DFT results

* H-capped Si(100)-(2×1) dimer surface, one H per dimer atom, after I substitution of 3.4 H per square nanometre, reaction H(surface) + 1/2 I2(g) → I(surface) + 1/2 H2(g), periodic surface cell, 1.18 nm² in area: HSE06//r²SCAN+rVV10 (remark: r2SCAN+rVV10 missed its lab check on metals) mean reaction energy between zero coverage and this coverage -0.79 eV
* rearranged form of fluorinated rutile TiO2(110), with terminal F and bridging F, after replacing 5.2 O per nm² by 2 F each, reaction O(surface) + 2 HF(g) → 2 F(surface) + H2O(g), periodic surface cell, 1.15 nm² in area: r²SCAN+rVV10 (remark: not checked against measurements; a rebuilt layer, which a real surface needn't reach; sensitive to the slab's thickness) mean reaction energy between zero coverage and this coverage -0.99 eV, mean energy change of the reaction on going from 3.5 nm⁻² to this coverage -1.01 eV
* bixbyite In₂O₃(111) slab with 4.5 H adatoms per nm² on its originally bare surface, reaction H(g) → H(surface), periodic surface cell, 1.78 nm² in area: rev-vdW-DF2//r²SCAN+rVV10 (remark: not checked against measurements; a rebuilt layer, which a real surface needn't reach; electrons probably enter the slab's conduction band, so it's sensitive to the cell and method) mean reaction energy between zero coverage and this coverage -2.80 eV
* initially clean w-ZnO(101̄0) after exchanging 1.5 O per nm² for 2 Br each, reaction O(surface) + Br2(g) → 2 Br(surface) + 1/2 O2(g), periodic surface cell, 1.34 nm² in area: RPBE//r²SCAN+rVV10 (remark: not checked against measurements) mean reaction energy between zero coverage and this coverage -0.64 eV
* α-quartz SiO₂(0001) with a geminal silanol density of 9.7 nm⁻², after 9.7 nm⁻² of surface OH was swapped for F, reaction OH(surface) + 1/2 F2(g) → F(surface) + 1/2 O2(g) + 1/2 H2(g), periodic surface cell, 1.44 nm² in area: RPBE//r²SCAN+rVV10 (remark: not checked against measurements) mean reaction energy between zero coverage and this coverage -0.64 eV
* 4H-SiC(0001), with one H on each top Si atom, after replacing 12.2 H per nm² by F, reaction H(surface) + 1/2 F2(g) → F(surface) + 1/2 H2(g), 0.98 nm² cell: r²SCAN+rVV10 (remark: this method missed its lab check on metals; a rebuilt layer, which a real surface needn't reach; on the hexagonally stacked one of this polytype's two terraces) mean reaction energy between zero coverage and this coverage -4.18 eV
* initially bare diamond(100), with symmetric dimers (2×1), after adsorbing 15.8 O per nm², reaction 1/2 O2(g) → O(surface), 1.01 nm² cell: HSE06//r²SCAN+rVV10 (remark: r2SCAN+rVV10 missed its lab check on metals; a rebuilt layer, which a real surface needn't reach; r2SCAN+rVV10's magnetism here may be an artefact) mean reaction energy between zero coverage and this coverage -2.86 eV, mean energy change of the reaction on going from 7.9 nm⁻² to this coverage -2.98 eV
* H-covered Ni(111) at a coverage of 4.8 H atoms/nm², starting from the clean surface, reaction H(g) → H(surface), periodic surface cell, 0.62 nm² in area: r²SCAN+rVV10 (remark: this method missed its lab check) mean reaction energy between zero coverage and this coverage -2.88 eV